First-principles data

As47S53 glass | r2SCAN+D3 (remark: a learned potential made the glass) | E_form -0.0419 eV atom⁻¹